{"compound": "Al2S3", "space_group": "Cc", "measured": "Al2S3 (P61): formation enthalpy = -172.9 kcal/mol (298 K, combustion microbomb calorimetry)", "method": "r²SCAN", "formation enthalpy [eV atom⁻¹]": -1.24}
{"compound": "AcLaK2O4", "space_group": "P2/m", "method": "r²SCAN", "formation enthalpy [eV atom⁻¹]": -2.81}
{"compound": "U2CeRb2S6", "space_group": "C2/m", "method": "r2SCAN+rVV10", "formation enthalpy [eV atom⁻¹]": -1.91}
{"compound": "PuTl3K2O6", "space_group": "C2/m", "method": "r2SCAN+U", "formation enthalpy [eV atom⁻¹]": -1.71}
{"compound": "Nb4Ti2Si3C3", "space_group": "C2/c", "method": "r²SCAN", "formation enthalpy [eV atom⁻¹]": -0.70}
{"compound": "dhcp Y", "method": "r²SCAN", "formation enthalpy [eV atom⁻¹]": 0.03}
{"compound": "SrCu2Ag3", "space_group": "P6/mmm", "method": "r²SCAN", "formation enthalpy [eV atom⁻¹]": -0.08}
{"compound": "K5AtCl4", "space_group": "R-3m", "method": "r2SCAN+rVV10", "formation enthalpy [eV atom⁻¹]": -2.11}
{"compound": "InPt2Y2", "space_group": "P4/mbm", "method": "r²SCAN", "formation enthalpy [eV atom⁻¹]": -1.19}
{"compound": "TiHf3Te8", "space_group": "R-3m", "method": "r2SCAN+rVV10", "formation enthalpy [eV atom⁻¹]": -0.92}
{"compound": "SnY6As2Se3", "space_group": "C2/m", "method": "r2SCAN+rVV10", "formation enthalpy [eV atom⁻¹]": -1.82}
{"compound": "Co2FeMnP2", "space_group": "Pmc21", "method": "r²SCAN", "formation enthalpy [eV atom⁻¹]": -0.48}
{"compound": "UY2Cs2Te6", "space_group": "C2/m", "method": "r2SCAN+rVV10", "formation enthalpy [eV atom⁻¹]": -1.48}
{"compound": "Cu2Ho2O5", "space_group": "Pna21", "method": "r2SCAN+U", "formation enthalpy [eV atom⁻¹]": -2.58}
{"compound": "AgPt2Mg2Sc5", "space_group": "P4/mbm", "method": "r²SCAN", "formation enthalpy [eV atom⁻¹]": -0.64}
{"compound": "SrCoRhO6", "space_group": "P1", "method": "r2SCAN+U", "formation enthalpy [eV atom⁻¹]": -1.35}
{"compound": "Co12Li2P7", "space_group": "P-6", "method": "r²SCAN", "formation enthalpy [eV atom⁻¹]": -0.54}
{"compound": "ScCdTlF6", "space_group": "Imma", "method": "r²SCAN", "formation enthalpy [eV atom⁻¹]": -3.11}
{"compound": "Rb2CuFeCl6", "space_group": "Fm-3m", "method": "r2SCAN+U", "formation enthalpy [eV atom⁻¹]": -1.49}
{"compound": "ZrAg2Cs2Se2S2", "space_group": "C2", "method": "r2SCAN+rVV10", "formation enthalpy [eV atom⁻¹]": -1.20}
{"compound": "filled skutterudite Fe4NaSb12", "method": "r²SCAN", "formation enthalpy [eV atom⁻¹]": -0.02}
{"compound": "Ga4ZnAg3Ba2", "space_group": "P-4m2", "method": "r²SCAN", "formation enthalpy [eV atom⁻¹]": -0.31}
{"compound": "InCoY2", "space_group": "P4/mmm", "method": "r²SCAN", "formation enthalpy [eV atom⁻¹]": -0.40}
{"compound": "K2CrAs2", "space_group": "Ibam", "method": "r2SCAN+rVV10", "formation enthalpy [eV atom⁻¹]": -0.47}
{"compound": "Fe4ErGe2", "space_group": "Pnnm", "method": "r²SCAN", "formation enthalpy [eV atom⁻¹]": -0.30}
{"compound": "FeGeOTe", "space_group": "P212121", "method": "r²SCAN", "formation enthalpy [eV atom⁻¹]": -0.53}
{"compound": "Pb8O3(B2O5)(BO3)2", "space_group": "Aea2", "method": "r²SCAN", "formation enthalpy [eV atom⁻¹]": -1.81}
{"compound": "Ba3Pd2Ga4", "space_group": "P-6m2", "method": "r²SCAN", "formation enthalpy [eV atom⁻¹]": -0.58}
{"compound": "In2Pd9Te", "space_group": "P4/mmm", "method": "r²SCAN", "formation enthalpy [eV atom⁻¹]": -0.40}
{"compound": "PdBa2Si", "space_group": "R3m", "method": "r2SCAN+rVV10", "formation enthalpy [eV atom⁻¹]": -0.58}
{"compound": "CuLuCsTe3", "space_group": "P21/m", "method": "r2SCAN+rVV10", "formation enthalpy [eV atom⁻¹]": -1.05}
{"compound": "Pd4Cu3AgO12", "space_group": "Im-3", "method": "r²SCAN", "formation enthalpy [eV atom⁻¹]": -0.49}